Computed values

formula & symmetry & case & theory & remark & result \\
\hline
slab model of the monoclinic HfO2 (111) surface (P21/c, free-standing, 5 cation layers) & - & 1×2 in-plane supercell, unpassivated & r²SCAN on r²SCAN+rVV10 geometries & not checked against measurements & surface energy per unit area (mean of both faces) 1.49 J m⁻²; energy with respect to the bulk monoclinic (P21/c) phase 450.8 meV per cation; abs(E_vac(top face) − E_vac(bottom face)) 0.00 eV \\
a shorted capacitor of wurtzite Al0.75Sc0.25N (0001) between Si-ended CoSi2(111) electrodes & - & 8 cation planes thick, ordered alloy with zigzag chains of the rarer cation, fluorite-type CoSi2 strained to fit the film, abrupt single-domain model & PBEsol on r²SCAN+rVV10 geometries & the same calculation in r2SCAN+rVV10 missed its lab check; an electrode reconstructed; includes any change in the interface's bonding & change in the interfacial barrier EC − EF on ferroelectric switching (P away from minus toward the electrode) -0.42 eV \\
Ge(100)-(2×1):H with one H bonded to each Ge of every dimer & - & band of the symmetric C-H stretch of CH3 bonded to Si (3 modes per cell) at the reacting site after the step Ge-H* + SiMe3(NMe2) → Ge-SiMe3* + HNMe2, supercell cross-section 1.3 nm² & r²SCAN+rVV10 & the product may have lower forms & mean bond length ⟨r⟩ of the stretching bonds 1.095 Å; bond-parallel Cartesian force constant k∥ between the two bonded atoms 29.9 eV/Å² \\
quartz (O2Si) & P3221, #154 & substitutional C on the Si site, ground-state configuration in each charge state & HSE06 & the supercell may bias an open shell's anisotropy; not checked against measurements & ΔE_form at ε_vol = -1.5% (hydrostatic), q = +1, EF at VBM -49 meV; ΔE_form at ε_vol = +1.5% (hydrostatic), q = +1, EF at VBM 54 meV; formation enthalpy change of the defect in charge state +1 with -2% equibiaxial strain in the (001) plane, Fermi energy at the valence-band edge -139 meV; formation enthalpy change of the defect in charge state +1 with +2% equibiaxial strain in the (001) plane, Fermi energy at the valence-band edge 155 meV; strain-induced shift in formation energy for the lowest-energy defect orientation, uniaxial stress along [100], -1% strain, q = +1, EF = E_VBM -81 meV; strain-induced shift in formation energy for the lowest-energy defect orientation, uniaxial stress along [100], +1% strain, q = +1, EF = E_VBM 12 meV \\
the 180° domain wall on (100) in tetragonal BaTiO3 & - & at -1.5% biaxial strain across the polar axis & HSE06 on r²SCAN+rVV10 geometries & not checked against measurements; may not be converged with the cell's length & domain-wall motion barrier per unit wall area 104.9 mJ/m² \\
cubic In2O3 & - & substitutional Zn on the In site, charge 0, spin 1/2, on the In site with 6 O at a mean 2.19 Å, about C2 symmetry, nucleus: O with 4 In at 2.18 to 2.26 Å, 2.92 Å from the atom with the most spin, mean of 2 alike & r²SCAN on HSE06 geometries & a lower, rearranged state exists & ¹⁷O CQ 2.04 MHz; integrated spin magnetization in the atom's Voronoi volume 0.030 electrons \\
pristine Mo(110) & - & reaction Mo(C6H6)2 → C12H11Mo* + H* (by C-H scission) at a full inhibitor layer of aniline (bound by aniline → C6H6N* + ½ H2; 2.6 per nm²), simulation cell cross-section 1.54 nm² & r²SCAN+rVV10 & not checked against measurements; an unconfirmed saddle; the inhibitors move aside, over an unknown barrier & activation energy Ea referenced to the adsorbed state 2.12 eV \\
orthorhombic O2Zr & Pca21, #29 & Co interstitial defect, atoms exchanged with reservoirs of the pure elements & r²SCAN with HSE06 band edges & a lower state may be missing; not checked against measurements & formation energy ΔEf with the Fermi level at the center of the bandgap 2.53 eV; preferred defect charge q with the electron chemical potential at mid-gap 1 e \\
anatase TiO2:Sn (1 Sn_Ti per 16 f.u.) & - & relaxed to zero stress, P-4m2 symmetry & r²SCAN+rVV10 & not checked against measurements & O weight at the valence band maximum (VBM) 0.97; Ti contribution to the conduction band minimum 0.97 \\
Ga diffusion along the Σ7 (321)[-111] symmetric tilt grain boundary in fcc Al & - & - & PBEsol & the same calculation in r2SCAN missed its lab check; may depend on the cell's width & change in diffusion activation energy from bulk to boundary (direction of lowest activation energy) -0.43 eV; ΔQ + E_seg for the direction of lowest activation energy, with ΔQ = Qgb − Q_bulk -0.64 eV \\
stack of two antiparallel HfSe2 monolayers slipping from the AbC AcB to the AbC BaC stacking sequence & - & stacking written from the bottom layer up, anion sites capitalized & LDA & not checked against measurements & 2D elastic tensor component C11 of one layer 75.6 N/m; 2D elastic tensor component C12 of one layer 14.1 N/m \\
amorphous InGaZnO4 (cooled at 270 K/ps) & - & O atom (neighbours Ga at 1.88 Å (which has 4 O), Zn at 2.02 Å (4 O), Zn at 2.07 Å (4 O), In at 2.35 Å (5 O); 2.53 Å from the defect) at interstitial H (charge -1; as H on metal; nearest metals Zn at 1.6 Å, In at 1.8 Å, Ga at 2.5 Å, Zn at 3.0 Å and In at 3.2 Å) & LAK on r²SCAN geometries & such values missed their lab check; a learned potential made the glass; usually not the lowest form at this charge & C_Q(¹⁷O) -2.51 MHz; η (EFG) 0.54 \\
amorphous Al2O3 with 7.2 OH per nm² & - & reaction O-H* + MoCp2H2 → O-MoH(C5H5)2* + H2 (MoCp2H2 = bis(cyclopentadienyl)dihydridomolybdenum), 1.11 nm² cell & ωB97M-V//r²SCAN+rVV10 & r2SCAN+rVV10 missed its lab check on barriers; one patch of a glass that a learned potential made; the slab has a lower form & activation energy Ea referenced to the adsorbed state 3.04 eV; transition-state energy relative to the separated reactants 1.81 eV \\
gas-phase ligand-exchange reaction CuI + Zn(C2H5)2 → Cu(C2H5) + Zn(C2H5)I & - & - & collision-limit rate theory on r²SCAN-D4//ωB97X-D3(BJ) & not checked against measurements; no saddle was found, and the real rate may be far lower & common logarithm of an upper bound on the second-order rate coefficient in cm³ molecule⁻¹ s⁻¹ at 100 °C in the infinite-pressure limit -9.6; common logarithm of an upper bound on the second-order rate coefficient in cm³ molecule⁻¹ s⁻¹ at 200 °C in the infinite-pressure limit -9.5; common logarithm of an upper bound on the second-order rate coefficient in cm³ molecule⁻¹ s⁻¹ at 300 °C in the infinite-pressure limit -9.5; common logarithm of an upper bound on the second-order rate coefficient in cm³ molecule⁻¹ s⁻¹ at 400 °C in the infinite-pressure limit -9.5 \\
aqueous cleavage of the Sb-O bond of Sb(OH)2-OSb(OH)2 (a cluster model of the native oxide of a III-V compound of Sb) by water & - & microsolvated by 3 additional waters, in pure water, associative channel & PBE0-D3(BJ)/SMD//B3LYP-D4 & this method missed its lab check; no saddle was found, so a constrained structure stands in for it & ΔG_TS4 relative to the sum of the isolated reactants (Sb-O scission, T = 25 °C) 20.4 kJ/mol \\
detachment of acac from BH2 in BH2OC(CH3)(CHC(CH3)(O))* on Rh(111), with both fragments remaining adsorbed & - & acac: acetylacetonate & harmonic transition-state theory on optB88-vdW//rev-vdW-DF2 & the same calculation in rev-vdW-DF2 missed its lab check on barriers & 200 °C forward rate constant, log10(k/s⁻¹) 7.4; 300 °C forward rate constant, log10(k/s⁻¹) 8.3; 400 °C forward rate constant, log10(k/s⁻¹) 9.0; log10 kb (s⁻¹ per site, unit coverages) at 300 °C 8.2; log10 of the reaction probability per gas-surface collision at 300 °C 0.0 \\
gas-phase dissociative ionization e⁻ + IrMeCl → IrCl⁺ + CH3 + 2 e⁻ & - & - & r²SCAN-D4//ωB97X-D3(BJ) & not checked against measurements; a ground state's spin is unsure & thermochemical threshold at 0 K 11.68 eV \\
tetragonal Al3V & I4/mmm, #139 & off-center Cl on the V site, D0₂₂ phase & PBEsol & not checked against measurements & formation energy above that of the most favorable Cl site, at the Al-rich extreme where the formation energy of a native defect falls to zero 0.00 eV; formation energy above that of the most favorable Cl site, at the V-rich extreme where the formation energy of a native defect falls to zero 0.70 eV; ΔEf relative to the most stable Cl site (midpoint chemical potentials) 0.00 eV \\
2H-AlN & - & antisite N on the Al sublattice, total magnetic moment 0 μB for q = +2 and 1 μB for q = +1 & HSE06 & - & (2+/1+) CTL above the VBM 1.31 eV; (2+/1+) CTL below the CBM 4.29 eV \\
second intermediate in the aqueous cleavage of the Si-O bond of Si(OH)2-O in the ring Si(OH)2O(SiH2O)4 (a cluster model of SiO2) by water (helped by H3PO4) & - & 3 further explicit waters, etchant at 1 mol/L, associative path; at this point: adduct & B3LYP-D4/C-PCM & - & distance between the central Si and the leaving O 1.871 Å \\
gas-phase reaction SnH3(CF3) → SnH2(CF3) + H & - & - & CCSD(T)//PBE0-D3(BJ) & - & bond dissociation energy at 298 K (as an enthalpy) 321.1 kJ/mol \\
cubic diamond (C) & - & Hf on a lattice site, neutral, defect concentration 1 × 10²⁰ cm⁻³ & HSE06 (partly with r²SCAN force constants) + T-matrix and Boltzmann transport & the same calculation in r2SCAN missed its lab check; from a small supercell, whose images affect the defect strongly & κL (300 K, defect mass perturbation only) 526 W/m-K; κ_lat at 300 K with the defect modeled as a pure force-constant perturbation 826 W/m-K \\
Si(CH3)(OH)2–OSiH3 + H2F3⁻(aq) (Si–O cleavage, low-k SiCOH cluster model) & - & associative attack at 1 molar etchant, with 3 more water molecules included explicitly & ωB97M-V/C-PCM//B3LYP-D4 & this method missed its lab check & relative Gibbs energy of the post-reaction complex (25 °C, separated reactants as zero) 25.5 kJ/mol \\
4H-CSi & P63mc, #186 & B–vacancy defect pair (B(C)–V(C)), 4H polytype, charge 0, spin 1/2, on the quasi-cubic site of C and the quasi-cubic site of C, about C1 symmetry, nucleus: Si with 2 C at 1.87 Å and 1 B at 1.92 Å, 3.23 Å from the atom with the most spin & PBEsol on HSE06 geometries & - & integrated spin magnetization in the atom's Voronoi volume 0.104 electrons \\